formula & system & method & remark & core-level Si 2p3/2 binding energy (from the vacuum level of the adsorbate-free surface, calibrated to one measured line) [eV] & core-level Si 2p3/2 binding-energy shift (relative to the substrate's own line) [eV] & initial-state part of the Si 2p3/2 shift (relative to the substrate's own line) [eV] & final-state (screening) part of the Si 2p3/2 shift (relative to the substrate's own line) [eV] \\
\hline
H-covered Si(100)-p(2×1) with all dimers doubly occupied (one H per dimer Si) & surface Si atom (bonded to 3 Si, and to Zr of the adsorbate; level with the adsorbate-free surface's top heavy atom) beside the adsorbed product of the step Si-H* + ZrCl4 → Si-ZrCl3* + HCl, adsorbed at an areal density of 0.85/nm² & r²SCAN ΔSCF on r²SCAN+rVV10 geometries & its lab check passed, but had no case like this; the product may have lower forms & 103.63 & -0.22 & -0.26 & 0.04 \\
dehydrated amorphous SiO2 with strained, exposed Si sites and 1.4 free OH/nm² & surface Si atom (bonded to 3 O, and to I of the adsorbate; 1.6 Å below the adsorbate-free surface's top heavy atom) beside reacted HfI4 (inserted into a surface Si-O bond), adsorbed at an areal density of 0.69/nm² & r²SCAN ΔSCF on r²SCAN+rVV10 geometries & its lab check passed, but had no case like this; one small patch, and a learned potential made the glass; the surface is metastable, as it has a lower form; other products may be lower & 109.16 & 0.35 & 1.00 & -0.65 \\